{"compound": "the aqueous cleavage of the Si-N bond of SiF3-NHSiH3 (a cluster model of silicon nitride) by acid hydrolysis with H3O⁺", "system": "2 further explicit waters, etchant at 1 mol/L, associative path", "method": "DLPNO-CCSD(T)/CBS//B3LYP-D4 plus ωB97M-V/SMD solvation", "remark": "this method missed its lab check", "relative free energy ΔG of the adduct INT3 at 25 °C with the separated reactants as reference [kJ/mol]": 0.1, "Gibbs free energy of TS4 (Si–O cleavage and H transfer) relative to the separated reactants at 25 °C [kJ/mol]": 39.5, "ΔG for forming the fourth intermediate, an adduct, from the isolated reactants at 25 °C [kJ/mol]": 10.0, "Gibbs energy of the fifth transition state relative to the separated reactants (Si-N breaks and 2 H transfers, 25 °C) [kJ/mol]": 27.2, "G(product complex) − G(separated reactants) at 25 °C [kJ/mol]": -41.2}
{"compound": "BN cluster model B(NH2)2–NHB(NH2)2 undergoing B–N bond cleavage by acid hydrolysis with H3O⁺ (aq)", "system": "3 extra explicit H2O, [etchant] = 1 M, associative pathway", "method": "r²SCAN-D4/SMD//B3LYP-D4", "remark": "this method missed its lab check", "relative free energy ΔG of the adduct INT3 at 25 °C with the separated reactants as reference [kJ/mol]": -67.2, "ΔG for forming the fourth intermediate, an adduct, from the isolated reactants at 25 °C [kJ/mol]": -33.0, "ΔG for forming the fifth intermediate, an adduct, from the separate reactants at 25 °C [kJ/mol]": -49.4, "Gibbs energy ΔG of transition state 6 (boron–nitrogen bond cleavage) at 25 °C referenced to the reactants at infinite separation [kJ/mol]": -20.6, "G(product complex) − G(separated reactants) at 25 °C [kJ/mol]": -48.2}
{"compound": "HCl-mediated Ge–O cleavage of Ge(OH)F2-OSiH3 in water (cluster model for the oxide of SiGe)", "system": "3 extra explicit H2O, [preassociated etchant] = 1 M, associative mechanism", "method": "LC-ωPBE-D3(BJ)/SMD//B3LYP-D4", "remark": "this method missed its lab check", "relative free energy ΔG of the adduct INT3 at 25 °C with the separated reactants as reference [kJ/mol]": 0.4, "G(TS4) − G(separated reactants) for Ge-O cleavage at 25 °C [kJ/mol]": 18.9, "G(product complex) − G(separated reactants) at 25 °C [kJ/mol]": 2.0}
{"compound": "HF-mediated Si–O bond scission in aqueous SiF3-OGa(OH)2(H2O) (a molecular model of gallium silicate)", "system": "3 extra explicit H2O, [etchant] = 1 M, associative pathway", "method": "LC-ωPBE-D3(BJ)/SMD//B3LYP-D4", "remark": "this method missed its lab check; includes the metal's uptake of water; the metal may hold too few waters; forms with a further bridge, which can be much lower, were left out", "relative free energy ΔG of the adduct INT3 at 25 °C with the separated reactants as reference [kJ/mol]": -23.2, "ΔG for forming the fourth intermediate, an adduct, from the isolated reactants at 25 °C [kJ/mol]": -21.3, "Gibbs energy change from the separated reactants to the fifth transition state (Si–O bond rupture) at 25 °C [kJ/mol]": 14.7, "G(product complex) − G(separated reactants) at 25 °C [kJ/mol]": -3.9}